First-principles data

formula, method, remark, hole barrier [eV]
amorphous Hf2Y2O7 on GaN, r2SCAN with hybrid band edges, a learned potential made the glass, 1.305